Formula  Symmetry  Case  Method  Remark  Heat of formation [eV atom⁻¹]
Hg8SeS3Te4  C2  -  r2SCAN-L  doubtful: it includes the strain energy of another functional's geometry  -0.13
Pb2Zn2SeTe3  P-4m2  -  AM05  doubtful: it includes the strain energy of another functional's geometry  -0.23
Ni7Ge3Si  P-6m2  -  hybrid DFT (HSE06)  -  -0.34
Ba2SrZr2SnO9  P-3m1  -  SevenNet-0 (machine-learned potential)  -  -2.93
MnGaSbS  R3m  -  WC  not the ground state; doubtful: it includes the strain energy of another functional's geometry  -0.20
HfPo  P6_3/mmc  -  r2SCAN+SOC  -  0.08
In6Te2S  C2/m  -  DFT-PBEsol  -  -0.20
V2Cr3  I4/mmm  -  r2SCAN-L  -  -0.05
ScMnSi  Pnma  -  PET-OMat-S (machine-learned potential)  -  -0.63
Cu4MnNiGe2S8  Amm2  -  PET-OMat-S (machine-learned potential)  -  -0.37
CaZnPH  R-3m  -  MACE-MPA-0+D3(BJ) (machine-learned potential)  -  -0.78
MgVCo4Ga2  P4/mmm  -  MACE-MPA-0 (machine-learned potential)  -  -0.25
In3BiO7  Cmcm  -  SevenNet-0 (machine-learned potential)  -  -1.28
In6NP4As  P3m1  -  TM  -  -0.04
IrAsF6  R-3  -  SevenNet-0 (machine-learned potential)  -  -1.58
LaCdPO  R-3m  -  SevenNet-0 (machine-learned potential)  -  -1.81
PI5  P4/nmm  -  PET-MAD-S 1.6 (machine-learned potential)  doubtful: it includes the strain energy of another functional's geometry  -0.10
Ag3PTe2S2  Pc  -  MS-B86bl  doubtful: it includes the strain energy of another functional's geometry  -0.02
SrNi2O6  P-31m  -  TM  -  -1.11
ordered V3Al0.5Ga0.5  P-4m2  -  MS-PBEl  doubtful: it includes the strain energy of another functional's geometry  -0.18
ZrAgAl  Imma  -  DFT-PBEsol  -  -0.33
Sn4SSe2Te  P4mm  -  PET-MAD-S 1.6 (machine-learned potential)  -  -0.36
HfAlGe  Cmcm  -  hybrid DFT (HSE06)  doubtful: it includes the strain energy of another functional's geometry  -0.49
BaAsO3  Fm-3m  -  MACE-MPA-0 (machine-learned potential)  -  -1.98
Sn2HgBi2  I4/mmm  -  OFR2  doubtful: it includes the strain energy of another functional's geometry  0.15
Zr4AgIn3  P4/mmm  -  SevenNet-0 (machine-learned potential)  -  -0.26
La2Cu2S5  P4_2/m  -  DFT-PBEsol  -  -1.26
Hf2CrSi2  C2/m  spins ferromagnetic  DFT (LDA)  doubtful: it includes the strain energy of another functional's geometry  -0.65
YFe2Al2  I4/mmm  spins ferromagnetic  r2SCAN-L  doubtful: it includes the strain energy of another functional's geometry  -0.23
Mg2HfPO6  R3  -  DFT-PBEsol  -  -2.58
Sc4AsTeSeS  Imma  Imma order with 50% unlike pairs  DFT (r2SCAN)  -  -1.75
C17H15NS4  P1  -  rVV10  doubtful: the cell isn't fully relaxed  0.01